Calculated properties

formula  space group  system  theory  largest long-lived d-shell local moment in the paramagnetic state [μB]  largest equal-time local magnetic moment of any d shell [μB]  quasiparticle mass enhancement factor m*/m_b
CuBa2O3  Immm, No. 71  under biaxial strain of +1.5% in the (001) plane, other dimensions fixed  PBEsol+DMFT  0.047  0.677  1.168